Simulation summary

crystal, case, method, remark, log10 of the rate coefficient for molecular desorption in s⁻¹ at 150 °C
"methylated amorphous SiO2 (a model of SiOCH), with 2.8 Si-CH3 and 1.4 OH per nm²", "tricarbonyl(1,3-cyclohexadiene)ruthenium adsorbed on a full inhibitor layer of butylphosphonic acid (bound by BuPO3H2 + OH* → PC4H10O3* + H2O; 0.7 per nm²), 1.45 nm² cell", transition-state theory on rev-vdW-DF2//r²SCAN+rVV10, not checked against measurements; one patch of a glass that a learned potential made; the slab may have a lower form; with estimated vibrations, 12.2